Formula	System	Theory	Remark	Result
H/Ge(110) at a coverage of one H on every top-layer Ge atom	etch step (*Ge)(*GeH)GeF2 + HF(g) + HF(g) → (*Ge)GeF3 + *GeH2 + HF(g) (HF breaking the Ge-Ge chain bond, with a second HF as the proton's relay; once the site has reacted with 1 HF), 1.36 nm² cell	r²SCAN+rVV10	its k-points omit Γ, so the gap may be too wide	slab LUMO energy vs. vacuum after reaction, with any gas-phase product removed -3.71 eV
low-cristobalite SiO2(101) surface with 4.9 F per 100 Å²	etch step (*O)SiF3 + CF3(g) → *O• + SiF3(CF3)(g) (CF3• breaking the last Si-O back bond, from the Si side; once the site has reacted with 2 HF), 1.63 nm² cell	HSE06-D3(BJ)//r²SCAN+rVV10	-	slab LUMO energy vs. vacuum after reaction, with any gas-phase product removed -6.82 eV
H-saturated Si(100)-2×1 (two H per dimer, one on each Si)	reaction Si-H* + SiH2(NHtBu)2 → Si-NHtBu* + SiH3(NHtBu) (ligand's swap with surface hydrogen), 1.18 nm² cell	HSE06-D3(BJ)//r²SCAN+rVV10	its k-points omit Γ, so the gap may be too wide	energy of the slab's lowest unoccupied state relative to the vacuum level after reaction and removal of any gas-phase product -3.01 eV